## HfBC (space group P6̄m2, No. 187)
r2SCAN results
remark: doubtful: the cell and its end members may not have kept one structure
ΔH_mix relative to HfB₂ (P6/mmm) and HfC₂ (P6/mmm): 167.2 meV atom⁻¹

## Hf₂BC₃ (space group Imm2, No. 44)
mBEEF results
remark: doubtful: it includes the strain energy of another functional's geometry
ΔH_mix relative to HfB₂ (P6/mmm) and HfC₂ (P6/mmm): 41.46 meV atom⁻¹